DFT results

fcc Cu with B at its Σ7 (111) twist grain boundary, interstitial, 0.86 solute atoms/nm² by r²SCAN (remark: the solute changed the boundary's structure) => min. B-Cu interatomic distance, d_min 1.97 Å, Bader-analysis charge state of the boron solute (negative = electrons gained) -0.23 e, dilation normal to the GB plane relative to the clean GB 0.04 Å